compound, space group, method, distance to the next valence band [eV]
K2ThI2Br4, #139, r²SCAN+rVV10, 0.00